compound	space group	system	theory	remark	result
SiH₃Cl* → SiH₂Cl* + H* elementary reaction on Si-terminated PtSi ((011) facet, axes b < a < c) with an Cl precoverage of 6.3 per nm²	-	surface cell area 1.58 nm²	harmonic transition-state theory on RPBE//rev-vdW-DF2	the reactant is unbound in this method, so this means little	base-10 logarithm of the forward reaction rate constant in s⁻¹ at 200 °C -2.6; base-10 logarithm of the forward reaction rate constant in s⁻¹ at 300 °C -0.2; base-10 logarithm of the forward reaction rate constant in s⁻¹ at 400 °C 1.5
reaction Rh(EtCp)(cod)* + O* → Rh(cyclo[CH2CH2CHCHCH2CHCHCH])(EtCp)* + OH* on Rh(100)	-	cod: 1,5-cyclooctadiene	harmonic transition-state theory on optB88-vdW//rev-vdW-DF2	the same calculation in rev-vdW-DF2 missed its lab check on barriers; an adsorbed state has a lower form, perhaps behind a barrier; a lower path, on which other bonds change too, may exist	base-10 logarithm of the per-site forward rate constant in s⁻¹ at 200 °C and unit coverages -1.2; base-10 logarithm of the per-site forward rate constant in s⁻¹ at 300 °C and unit coverages 1.3; base-10 logarithm of the per-site forward rate constant in s⁻¹ at 400 °C and unit coverages 3.0
Ga₂O₃ in the amorphous phase	-	O atom (bonded to 4 Ga; to 3 Ga without the defect; 2.78 Å from the defect) at an O vacancy (charge +2; the missing O was bonded to 3 Ga; nearest metals Ga at 1.9 Å, Ga at 2.2 Å, Ga at 2.9 Å, Ga at 3.0 Å and Ga at 3.2 Å)	r²SCAN	such values missed their lab check; a learned potential made the glass; includes a lasting rearrangement of the glass	¹⁷O C_Q 3.70 MHz; EFG asymmetry parameter η 0.65
Ta(NtBu)(NEt2)3 adsorbed on fluorinated bixbyite Y2O3(111), with 3.1 bridging F per nm²	-	coverage 0.52 per nm², intact	r2SCAN+rVV10	a bond of the surface opens	minimum N-Y distance between adsorbate N and surface Y 2.66 Å; minimum Ta-F distance between adsorbate Ta and surface F 2.25 Å; largest-magnitude change in Ta-N bond length on adsorption (signed) 0.121 Å; largest-magnitude change in C-N bond length on adsorption (signed) 0.026 Å; largest-magnitude change in C-H bond length on adsorption (signed) 0.014 Å
TiN	Fm3̄m, cubic	N atom adsorption on the (100) surface, (501) vicinal slab (unreconstructed, steps ∥ [010], terrace width 10.5 Å), mid-terrace N, one N per 8.4 Å step length, bonds: 1×N (terrace), 1×Ti (terrace)	RPBE on rescaled PBEsol geometries	not checked against measurements; a single point with large forces left, so relaxing it would change the energy	relative energy ΔE with respect to the most favorable terrace site 0.18 eV
amorphous HfO2 on amorphous InGaZn4O7	-	O vacancy with added 2 H (charge +4; 1.0 Å into the amorphous InGaZn4O7 from the interface; nearest its centre are In at 2.1 Å, H at 2.1 Å and O at 2.3 Å) in a stack	PBEsol on HSE06 geometries	atoms' shifts narrowly missed their lab check; one small model of the interface; includes a wider rearrangement of the stack; the passivant doesn't stay bonded at the defect	defect-induced In 3d BE shift in the initial-state approximation (one atom, 2.1 Å from the defect center) 1.06 eV; initial-state O 1s core-electron binding energy shift (ΔCEBE) induced by the defect on one atom lying 2.3 Å from its centre, the lower in value of 2 classes at that radius 1.15 eV; initial-state ΔBE(O 1s) due to the defect (single atom, higher ΔBE of 2 site types 2.3 Å from defect center) 1.78 eV; defect-induced O 1s BE shift in the initial-state approximation (one atom, 2.5 Å from the defect center) 1.71 eV; defect-induced Zn 2p BE shift in the initial-state approximation (one atom, 2.6 Å from the defect center) 0.91 eV; defect-induced Zn 2p BE shift in the initial-state approximation (one atom, 2.8 Å from the defect center) 0.66 eV
bare AlN(10-10)	-	Ta atom (in Cl4Ta; bonded to 4 Cl, and to 2 N of the surface) of reacted TaCl5 (split into Cl4Ta (on Al and N) and Cl (on Al)), coverage 1.08 per nm²	r2SCAN ΔSCF on r2SCAN+rVV10 geometries	not checked against measurements; other products may be lower; less sure for a transition metal in a compound	Ta 4f7/2 BE shift from Ta with 5 bonded Cl neighbors in TaCl₅ vapor -3.02 eV; initial-state part of BE(Ta 4f7/2) − BE(4f7/2 of Ta bonded to 5 Cl in TaCl₅ gas) -1.49 eV; Ta 4f7/2 final-state shift (screening part only) vs. Ta bonded to 5 Cl in TaCl₅(g) -1.53 eV
reaction intermediate on the gas-phase addition pathway from OsO₄ and BCl₃ to OsO₃(BCl₂O)Cl	-	in the singlet state, with the new bonds and those yet to be cleaved	ωB97M-V//ωB97X-D3(BJ)	not checked against measurements	relative enthalpy ΔH at 298 K (isolated reactants taken as zero) 30.2 kJ/mol
a-GaZnO (Ga:Zn = 1:5)	-	O atom (neighbours Zn at 1.92 Å (which has 4 O), Zn at 1.92 Å (3 O), Zn at 1.99 Å (4 O), Zn at 2.08 Å (4 O)), non-defective cell, melt-quench realization 5	r²SCAN	not checked against measurements; a learned potential made the glass	O 1s binding energy shift in the initial-state approximation, relative to the O mean in the pristine film -0.45 eV
a 6-atom Nb cluster on bare Ge(100), with buckled dimers (p(2×2))	-	lowest form found, unreacted with the surface	rev-vdW-DF2	the same calculation in r2SCAN+rVV10 missed its lab check; may include a change of the surface itself; an atom lies within the surface; a larger cell may hold a lower, longer shape; rests on an intact structure that is metastable against reacting with the surface	per-atom dissociation energy of the supported cluster into isolated adatoms 0.30 eV; reaction energy for cluster(N) → cluster(N−1) + isolated adatom, all adsorbed 0.40 eV; formation energy per atom with respect to bulk metal 0.93 eV; ΔE of fission into supported clusters of size 4 and 2 0.34 eV; ΔE of fission into supported clusters of size 3 and 3 0.15 eV
Pd	Fm3̄m, cubic	I interstitial migration	r2SCAN+rVV10 on rescaled r2SCAN geometries	not checked against measurements; run without spin, though r2SCAN would give the crystal moments; the small cell strains the interstitial, raising its energy; the small cell strains the saddle, raising its energy	activation barrier for 3D migration neglecting zero-point vibrational energy 0.55 eV; energy barrier to diffusion in 3D with zero-point vibrational energy from r2SCAN 0.54 eV
α-Al₂O₃	R3̄c, rhombohedral	N–Cu defect pair (N(O)–Cuᵢ), charge +3, spin 3/2, about C1 symmetry, nucleus: Cu with 5 O at 1.91 to 1.98 Å, 1 N at 1.93 Å and 1 Al at 2.28 Å, part of the defect, 1.93 Å from the atom with the most spin	r2SCAN on HSE06 geometries	transition-metal guests' couplings missed their lab check; the orbital term is left out, and may be large	dipolar ⁶³Cu hyperfine coupling A_dip (A∥ = A_iso + 2A_dip) -10.1 MHz
hydroxylated (111)-oriented slab of bixbyite In₂O₃ with 3.4 bridged OH groups per nm²	-	surface In atom (bonded to 5 O; 1.3 Å below the adsorbate-free surface's top heavy atom) beside reacted SiMe3Cl (split into C3H9Si (on O) and Cl (on In)), adsorbed at an areal density of 0.56/nm²	r2SCAN on r2SCAN+rVV10 geometries	other products may be lower	Bader charge on In in the ground state 1.93 e; Q_Bader of In (final state, incl. core-hole charge) 2.35 e
short-circuited Cr(110)/Hf₀.₅Zr₀.₅O₂(001)/Cr(110) capacitor with a polar Pca2_1 film	-	8 cation planes thick, ordered alloy, bcc Cr strained to fit the film, abrupt single-domain model, polarization counted from cubic fluorite, polarized from bottom to top, with one O moved from the film's outermost layer into the electrode at the bottom interface, one per 79 Å², neutral cell, planes counted from the interface that the polarization points away from	r2SCAN+rVV10	not checked against measurements; the electrode is strained by up to 5.4%	LDOS at EF (cation plane 1) 0.10 per eV per cation; LDOS at EF (cation plane 2) 0.0069 per eV per cation; LDOS at EF (cation plane 3) 0.00034 per eV per cation; LDOS at EF (cation plane 4) 2.7e-05 per eV per cation; LDOS at EF (cation plane 5) 4.9e-05 per eV per cation; LDOS at EF (cation plane 6) 0.00064 per eV per cation
a-InGaO (In:Ga = 1:2)	-	O atom (bonded to 1 In and 2 Ga; 1.86 Å from the defect) at interstitial H (charge -1; as a hydroxyl; nearest metals Ga at 2.4 Å, Ga at 2.5 Å, Ga at 2.7 Å, Ga at 2.8 Å and In at 3.2 Å)	HSE06 on r2SCAN geometries	such values missed their lab check; a learned potential made the glass; it may ionize in a larger cell; metals trap two of the electrons, and in HSE06 such forms are almost never as stable as charge +1	¹⁷O C_Q -5.49 MHz
Mo substituting for W at the tetragonal WSi₂(110)/Ti-terminated TiN(111) coincidence interface	-	one impurity atom per 0.71 nm², near-coincidence match of 4:9 surface cells, in-plane rotation 0.2°, misfit accommodated by straining TiN 1.2% and 0.4%	GGA-PBEsol	the same calculation in r2SCAN missed its lab check; an idealized interface, with no sites tried inside the TiN; the conductor would break within itself first	Rice-Wang ΔW_sep per solute, solute retained on the cleaved TiN surface (< 0 embrittling) 3.80 eV